When Ir(111)/BeO(10−10) (wurtzite structure) is calculated with r2SCAN+rVV10 with HSE06 band edges, the electron injection barrier is 5.96 eV.

We ran r2SCAN+rVV10 with HSE06 band edges on Ru(0001)/HfO2(001) (baddeleyite structure) and found that its electron injection barrier is 1.95 eV.

We ran r2SCAN+rVV10 with HSE06 band edges on an Au(111) contact to ML MoTe2 (remark: this method failed a lab check: a barrier's change between two contacts, against spectra) and found that its electron injection barrier is 0.623 eV and its hole injection barrier is 0.753 eV.

When hexagonal C(0001) on a XeF3(010) substrate, fit 2 is calculated with r2SCAN+rVV10 with HSE06 band edges (remark: this method failed a lab check: a barrier's change between two metals on one substrate), the electron injection barrier is 0.295 eV and the hole injection barrier is 3.94 eV.

We ran r2SCAN+rVV10 with HSE06 band edges on Pnma Ru2Si(001) on P21/c Ca3WO6(001), fit 2 (remark: this method failed a lab check: a barrier's change between two metals on one substrate) and found that its electron injection barrier is 0.693 eV and its hole injection barrier is 3.93 eV.

We ran r2SCAN+rVV10 with HSE06 band edges on I41/amd Mo2N(001) on F-43m NbFeSb(100) (remark: this method failed a lab check: a barrier's change between two metals on one substrate) and found that its electron injection barrier is 0.535 eV and its hole injection barrier is 0.721 eV.

When Co2MnSi(110) on a Ba2MgWO6(110) substrate is calculated with r2SCAN+rVV10 with HSE06 band edges (remark: this method failed a lab check: a barrier's change between two metals on one substrate), the electron injection barrier is 0.233 eV and the hole injection barrier is 4.06 eV.

We ran r2SCAN+rVV10 with HSE06 band edges on TaP(001) on a LaCuO2(11-20) substrate (remark: this method failed a lab check: a barrier's change between two metals on one substrate) and found that its electron injection barrier is 0.767 eV and its hole injection barrier is 3.05 eV.

We ran r2SCAN+rVV10 with HSE06 band edges on MgB2(10-10) on a ThO2(111) substrate, fit 2 (remark: this method failed a lab check: a barrier's change between two metals on one substrate) and found that its electron injection barrier is 1.67 eV and its hole injection barrier is 4.36 eV.

We ran r2SCAN+rVV10 with HSE06 band edges on Nb5Ge3(110) on a Ca2Al2O5(010) substrate (remark: this method failed a lab check: a barrier's change between two metals on one substrate) and found that its electron injection barrier is 1.13 eV and its hole injection barrier is 4.16 eV.

When Au(111) on a Dy2O2Te(103) substrate is calculated with r2SCAN+rVV10 with HSE06 band edges (remark: this method failed a lab check: a barrier's change between two metals on one substrate; 4f levels left out), the electron injection barrier is 0.921 eV and the hole injection barrier is 0.747 eV.

When fcc Co(111) on a HgCdTe2(100) [zincblende (110)] substrate is calculated with r2SCAN+rVV10 with HSE06 band edges (remark: this method failed a lab check: a barrier's change between two metals on one substrate), the electron injection barrier is -0.462 eV and the hole injection barrier is 0.895 eV.

We ran r2SCAN+rVV10 with HSE06 band edges on Na(110) on a Gd2Sn2O7(110) substrate (remark: this method failed a lab check: a barrier's change between two metals on one substrate; 4f levels left out) and found that its electron injection barrier is 1.26 eV and its hole injection barrier is 3.29 eV.

We ran r2SCAN+rVV10 with HSE06 band edges on Fm-3m Au(100) on P63/mmc CuAlO2(10-10) (remark: this method failed a lab check: a barrier's change between two metals on one substrate) and found that its electron injection barrier is 2.06 eV and its hole injection barrier is 1.45 eV.

When Pt(111) on a Te4O9(0001) substrate is calculated with r2SCAN+rVV10 with HSE06 band edges (remark: this method failed a lab check: a barrier's change between two metals on one substrate), the electron injection barrier is 0.416 eV and the hole injection barrier is 3.20 eV.

When Ti2AlN(0001) on a KO(110) substrate, fit 2 is calculated with r2SCAN+rVV10 with HSE06 band edges (remark: this method failed a lab check: a barrier's change between two metals on one substrate), the electron injection barrier is 1.96 eV and the hole injection barrier is 2.27 eV.